## SbNSe (No. 14), +2% biaxial strain in the (001) plane
r²SCAN+D3(BJ) results
hole eff. mass (directional harmonic avg.): 0.326 m_0

## TcRb$_2$CsO$_4$ (No. 82)
r2SCAN results
remark: doubtful
hole eff. mass (directional harmonic avg.): 5.512 m_0

## Mg2LaZnAs3 (P63/mmc), on the lattice of Mg2LaZnP3
r2SCAN results
hole eff. mass (directional harmonic avg.): 0.229 m_0

## SeO2 (Cc)
LAK results
hole eff. mass (directional harmonic avg.): 2.688 m_0

## BiScBa$_2$O$_6$ (No. 148), on the lattice of Pb2ScBiO6
r2SCAN results
remark: doubtful
hole eff. mass (directional harmonic avg.): 1.320 m_0

## SbGaO$_3$ (No. 62)
PBEsol results
remark: doubtful
hole eff. mass (directional harmonic avg.): 1.291 m_0

## MoWSSe$_3$ (No. 6), -0.8% uniaxial strain along [010]
mBJ results
hole eff. mass (directional harmonic avg.): 0.930 m_0

## zincblende SiGe (No. 216), +2% uniaxial strain along [001]
PBEsol results
hole eff. mass (directional harmonic avg.): 0.143 m_0
strain energy: 2.867 meV per atom
axial stress under uniaxial loading (tensile positive): 2.240 GPa